Computed values

| Crystal | Symmetry | Case | Theory | Remark | Result |
|---|---|---|---|---|---|
| Sr2HfSnO6 | I4/m | - | PBE | - | electron effective mass 0.38 m₀ |
| tetragonal KLi2CuO2 (potassium lithium copper oxide) | I4mm | - | MS2 | doubtful | hole effective mass mh* harmonically averaged over directions 2.314 m₀ |
| orthorhombic AlGaB2N4 | Amm2 | -1% uniaxial strain along [001] | PBEsol | doubtful | electron effective mass 0.67 m₀ |
| tetragonal MgAl2HfO6 (magnesium aluminum hafnium oxide) | P4/mmm | - | MACE-MPA-0 (machine-learned potential) | - | formation enthalpy -2.79 eV/atom |
| rhombohedral CoGe (cobalt germanide) | R-3m | +1% biaxial strain in the (11-20) plane, other dimensions held | PBEsol | - | net spin moment 0.14 Bohr magnetons per atom |
| monoclinic In4O3 (indium oxide) | P21/m | - | PBE+D3(BJ) | - | atomic volume 17.2 Å³/atom |
| orthorhombic intermetallic PdAuSn8 | C222 | +0.8% biaxial strain in the (010) plane | rSCAN | - | near-Fermi-level density of states (DOS, window half-width ≈ 0.2 eV) 0.362 states/eV per atom; mean biaxial stress (tension positive) 0.762 GPa |
| trigonal MoTiSe2Te2 | P3m1 | - | LAK | - | calculated Eg 0.00 eV |